First-principles data

With PET-OMat-S (machine-learned potential), we obtain for tetragonal Hg₂SiS₄ (I-42m) an elastic stiffness constant C44 of 20.40 GPa, a ν_VRH of 0.322, an aggregate compressional wave velocity VP of 3.048 km/s, a transverse wave speed cT in a polycrystalline solid of 1.564 km/s and a Debye characteristic temperature from elastic data of 176.5 K. As measured, Sn0.8Ge0.2Te (alloy, NaCl type, Fm-3m) has a Debye temperature of 130 K (powder, effective value for Sn atoms, cubic phase, p-type, Mössbauer recoilless fraction). Calculations on rhombohedral Sn₄GeTe₅ (R-3m) with PBEsol yield an elastic stiffness constant C44 of 54.08 GPa, a ν_VRH of 0.222, an aggregate compressional wave velocity VP of 3.767 km/s, a transverse wave speed cT in a polycrystalline solid of 2.252 km/s and a Debye characteristic temperature from elastic data of 238.8 K.